crystalline Re3Ni on amorphous ZrO2 with 7 O/nm² between them was studied in r2SCAN meta-GGA (remark: a learned potential made the glass; this method failed its lab check), where its effective work function equals 5.191 eV.

Within r2SCAN meta-GGA, a largely disordered LuY/a-HfO2 stack (remark: a learned potential made the glass; this method failed its lab check) is found to have an effective work function of 3.375 eV.

Within r2SCAN meta-GGA, a crystalline VN/a-Al2O3 stack, with 7 interfacial O atoms per nm² (remark: a learned potential made the glass; this method failed its lab check) is found to have an effective work function of 6.184 eV.

a crystalline HfZrN2/a-HfO2 stack, with 7 interfacial O atoms per nm² was studied in r2SCAN meta-GGA (remark: a learned potential made the glass; this method failed its lab check), where its effective work function equals 4.364 eV.

a Pt3Sr/a-Al2O3 stack was studied in r2SCAN meta-GGA (remark: a learned potential made the glass; this method failed a lab check: effective work function on HfO₂), where its effective work function equals 3.677 eV.

crystalline MoTiC2 on amorphous Al2O3 with 7 O/nm² between them was studied in r2SCAN meta-GGA (remark: a learned potential made the glass; this method failed its lab check), where its effective work function equals 4.787 eV.

a LaZr/a-SiO2 stack was studied in r2SCAN meta-GGA (remark: a learned potential made the glass), where its effective work function equals 3.195 eV and its work function of the parted electrode equals 2.649 eV.

Within r2SCAN meta-GGA, crystalline MoWC2 on amorphous HfO2 (remark: a learned potential made the glass; this method failed its lab check) is found to have an effective work function of 4.292 eV.

a largely disordered NiSc/a-ZrO2 stack, with 4.5 interfacial O atoms per nm² was studied in r2SCAN meta-GGA (remark: a learned potential made the glass; this method failed its lab check), where its effective work function equals 3.473 eV.

Within r2SCAN meta-GGA, a crystalline TiZrC2/a-Al2O3 stack, with 7 interfacial O atoms per nm² (remark: a learned potential made the glass; this method failed its lab check) is found to have an effective work function of 4.117 eV.

crystalline Mo3YN4 on amorphous HfO2 with 7 O/nm² between them was studied in r2SCAN meta-GGA (remark: a learned potential made the glass; this method failed its lab check), where its effective work function equals 3.914 eV.

Within r2SCAN meta-GGA, a crystalline Ta3TiN4/a-Al2O3 stack, with 2 interfacial O atoms per nm² (remark: a learned potential made the glass; this method failed its lab check) is found to have an effective work function of 5.762 eV.

a largely disordered Al3Hf/a-HfSiO4 stack, with 7 interfacial O atoms per nm² was studied in r2SCAN meta-GGA (remark: a learned potential made the glass; this method failed its lab check), where its effective work function equals 3.612 eV.

a Tc3Sb/a-HfO2 stack was studied in r2SCAN meta-GGA (remark: a learned potential made the glass; this method failed a lab check: effective work function on HfO₂), where its effective work function equals 4.403 eV.

Within r2SCAN meta-GGA, a Ta3Pt/a-SiO2 stack (remark: a learned potential made the glass) is found to have an effective work function of 4.293 eV and a work function of the parted electrode of 4.224 eV.

a crystalline Hf/a-ZrO2 stack was studied in r2SCAN meta-GGA (remark: a learned potential made the glass; this method failed its lab check), where its effective work function equals 3.515 eV.

Ti3Ta on amorphous HfO2 was studied in r2SCAN meta-GGA (remark: a learned potential made the glass; this method failed a lab check: effective work function on HfO₂), where its effective work function equals 3.555 eV.

Within r2SCAN meta-GGA, a NbSi/a-HfSiO4 stack (remark: a learned potential made the glass; this method failed a lab check: effective work function on HfO₂) is found to have an effective work function of 4.242 eV.

a largely disordered Ba3Y/a-HfSiO4 stack, with 2 interfacial O atoms per nm² was studied in r2SCAN meta-GGA (remark: a learned potential made the glass; this method failed its lab check), where its effective work function equals 3.377 eV.

a largely disordered Ni3Lu/a-Al2O3 stack, with 7 interfacial O atoms per nm² was studied in r2SCAN meta-GGA (remark: a learned potential made the glass; this method failed its lab check), where its effective work function equals 4.203 eV.

a crystalline NbWC2/a-HfO2 stack, with 7 interfacial O atoms per nm² was studied in r2SCAN meta-GGA (remark: a learned potential made the glass; this method failed its lab check), where its effective work function equals 4.522 eV.

Within r2SCAN meta-GGA, a crystalline Ti3NbN4/a-Al2O3 stack, with 2 interfacial O atoms per nm² (remark: a learned potential made the glass; this method failed its lab check) is found to have an effective work function of 4.474 eV.

crystalline Rh on amorphous ZrO2 with 7 O/nm² between them was studied in r2SCAN meta-GGA (remark: a learned potential made the glass; this method failed its lab check), where its effective work function equals 5.990 eV.

Within r2SCAN meta-GGA, a Hf3Pd/a-SiO2 stack (remark: a learned potential made the glass) is found to have an effective work function of 3.633 eV, a work function of the parted electrode of 3.562 eV and a unrelaxed work of separation of 2.574 J/m².